Calculated properties

Co4Ir3 (space group Immm), dilute Mg solute by DFT (r2SCAN) -> Mg solution energy E<sub>sol</sub> -0.44 eV, enthalpy of solution of Mg at saturation 0.80 eV, ΔV<sub>rel</sub>(Mg) 6.1 Å³
Ti4MoC4 (space group I4/m), dilute Mg solute by DFT (r2SCAN) -> Mg solution energy E<sub>sol</sub> 0.80 eV, enthalpy of solution of Mg at saturation 0.80 eV, ΔV<sub>rel</sub>(Mg) 3.0 Å³